DFT results

According to r2SCAN+rVV10, a random alloy of GeSe0.75S1.25 in Fdd2 has a mean nearest neighbour distances (Ge–Se) of 2.36 Å and a mean nearest neighbour distances (Ge–S) of 2.23 Å. According to r2SCAN meta-GGA, a random alloy of HfN0.233C0.767 in Fm-3m has a mean nearest neighbour distances (Hf–N) of 2.32 Å and a mean nearest neighbour distances (Hf–C) of 2.30 Å.